Simulation summary

1. Sc5ZrAu4 [P4/mmm], (110) surface, 9.4 Å film: hybrid DFT (HSE06) average DOS within approximately ±0.2 eV of the Fermi level 0.670 states/eV per atom
2. monoclinic LaZrNbN3 (lanthanum zirconium niobium nitride) [P21/m], (100) slab, 11.2-Å-thick slab: hybrid DFT (HSE06) (remark: doubtful: it includes the strain energy of another functional's geometry) surface energy 2.2 J/m^2
3. rhombohedral CsTbS2 (cesium terbium sulfide) [R-3m], (11-20) slab, 8.1-Å-thick slab: DFT (PBEsol) net magnetization 1.5 μB/atom
4. monoclinic ordered Ga2Se1.5Te1.5 [Cm]: DFT (PBEsol) formation enthalpy -0.4 eV/atom
5. 1T-palladium diselenide, Sn_Pd defect, 1-in-9 replacement: hybrid DFT (HSE06) (remark: doubtful: it includes the strain energy of another functional's geometry) substitution energy 0.2 eV
6. monoclinic Gd3SbO3 [C2/m], Ba_Gd defect (site 2 of 3), 16.7% Ba substitution: DFT (PBEsol) (remark: not the ground state) cell length a 13.49 Å, lattice parameter b 3.774 Å, c lattice constant 12.14 Å, mean distance between the dopant and its 4 nearest neighbours 2.667 Å, volume change per atom 5.868 %
7. Cu6BiAsS8 [F-43m]: optPBE-vdW average DOS within approximately ±0.4 eV of the Fermi level 0.603 states/eV per atom, excess enthalpy over a mechanical mixture of P-43m Cu3AsS4 and P-43m Cu3BiS4 11.11 meV atom⁻¹
8. InGa3Se3S, nanosheet: DFT (r2SCAN) valence band maximum below the vacuum level 6.2 eV